First-principles data

Crystal  Symmetry  Case  Theory  Result
CaAl2Ge2 (calcium aluminum germanide)  P-3m1  (10-11) facet  r2SCAN  ΔE_F* (r2SCAN) -1.724 eV
Ag3SiTe4  I-42m  (001) surface  the study of adsorption in HSE06 (starting from r2SCAN+rVV10's structures)  HSE06 ΔE_ads(S) 0.71 eV
KC3O4N3  P2_1/m  -  r2SCAN  magnetization M 0.0 Bohr magnetons per atom
γ-WFe2O6  -  -  HSE06  magnetization M 0.0 Bohr magnetons per atom